Computed values

compound & case & method & remark & electronic energy of the singlet relative to the quintet [eV] \\
\hline
gaseous MoCl2(CO) & name: carbonyldichloromolybdenum & r2SCAN-D4//ωB97X-D3(BJ) & the singlet is spin-contaminated, so the true gap may differ much; a ground state's spin is unsure & 0.22 \\
gaseous Ru(OMe)⁺ & quintet, cation of: methoxoruthenium & B2GP-PLYP-D3(BJ)//ωB97X-D3(BJ) & the singlet is spin-contaminated, so the true gap may differ much & 0.76 \\